Computed values

BaLiP in P63/mmc; PBEsol; E_form: -1.0 eV per atom
Cu2MnS3SeSi in Cm, #8, at 7.5 GPa; HSE06; net magnetization: 0.6 μB per atom
O6SrWZr in P312, #149; r²SCAN; mean atomic volume: 15 Å3/atom
As2U in Pnma, #62, +3.6% biaxial strain in the (100) plane; LDA; net magnetization: 0.7 μB per atom
Zr4P3O in Cmmm; r²SCAN; longest O–neighbour distance in the first coordination sphere: 2.511 Å
CH3F in P21/c, #14; GW (G₀W₀@r2SCAN); calculated band gap: 11.6 eV
AlIn2P4Y in I4/mmm, #139; PET-MAD-S 1.6 (machine-learned potential) (remark: without LO-TO splitting); highest phonon wavenumber at q = 0 (without LO–TO splitting): 357 cm-1
CdLa2MnO6 in R3, #146, R3 order with 71% unlike pairs; HISS; net magnetization: 0.3 μB per atom
CaN2Zr in R-3m, #166, P2/m order with 50% unlike pairs; r2SCAN+SOC; total energy with respect to the R-3m-ordered phase: 0.000 meV atom⁻¹
NbGeO4 in I-4; MACE-MPA-0 (machine-learned potential); C11: 14.57 GPa; C12: -2.78 GPa; C13: 4.19 GPa; C33: 15.04 GPa; C44: -2.40 GPa
CdGaLa in P63/mmc, #194; PBEsol; D(E) averaged from about 0.2 eV below to about 0.2 eV above E_F: 0.788 states/eV per atom; VRH shear modulus G: 36.24 GPa; Young's modulus E in the Hill approximation: 90.80 GPa; C11: 135.7 GPa; C12: 40.45 GPa; C13: 46.40 GPa
Cl2KTl in R-3m, #166; N12; bulk elastic modulus: 18 GPa